Calculated properties

lead dioxide [Pnma], Fe_Pb center, substitution level 1/8
functional: hybrid DFT (HSE06)
density of states within about 0.4 eV of the Fermi energy: 0.079 states/eV per atom
spin polarization ratio near the Fermi energy: 8.08 %
total magnetic moment per cell: 2.983 μB
maximum atom-resolved spin moment: 2.413 μB

dizirconium silicide [I4/mcm], Ba_Zr center, substitution level 1/16
functional: hybrid DFT (HSE06)
density of states within about 0.4 eV of the Fermi energy: 0.499 states/eV per atom

InMgCa [I4/mmm]
functional: OFR2
density of states within about 0.4 eV of the Fermi energy: 0.608 states/eV per atom

Al6RhBa [P4/mmm]
functional: DFT (LDA)
density of states within about 0.4 eV of the Fermi energy: 0.386 states/eV per atom

NiCo2Ti [P4/mmm]
functional: DFT-PBEsol
density of states within about 0.4 eV of the Fermi energy: 0.993 states/eV per atom
spin polarization ratio near the Fermi energy: -42.17 %
maximum atom-resolved spin moment: 0.887 μB

PtRh4Ru5 [Pm], neutral O_i center, 40-atom supercell
functional: DFT-PBEsol
density of states within about 0.4 eV of the Fermi energy: 1.158 states/eV per atom

δ-AuSn [P63/mmc], Y substituting for Sn, 12.5% Y
functional: mBEEF
density of states within about 0.4 eV of the Fermi energy: 0.372 states/eV per atom

manganese aluminum [Pm-3m], Li_Mn center, substitution level 1/16
functional: hybrid DFT (HSE06)
density of states within about 0.4 eV of the Fermi energy: 0.285 states/eV per atom
spin polarization ratio near the Fermi energy: -45.81 %
total magnetic moment per cell: 55.14 μB
maximum atom-resolved spin moment: 4.014 μB

CoRuMnSi [F-43m], neutral v_Co center, 32-atom supercell
functional: DFT-PBEsol
density of states within about 0.4 eV of the Fermi energy: 0.614 states/eV per atom
spin polarization ratio near the Fermi energy: 80.41 %
total magnetic moment per cell: 29.02 μB
maximum atom-resolved spin moment: 2.904 μB

Y2IrRh [Fm-3m]
functional: DFT (r2SCAN)
density of states within about 0.4 eV of the Fermi energy: 0.377 states/eV per atom

Ti5MoC4Si2 [P3m1], neutral Si vacancy (next to 6 Ti), 48-atom cell
functional: DFT-PBEsol
density of states within about 0.4 eV of the Fermi energy: 0.390 states/eV per atom

SnPt3Ca2 [R-3m]
functional: DFT-PBEsol
density of states within about 0.4 eV of the Fermi energy: 0.446 states/eV per atom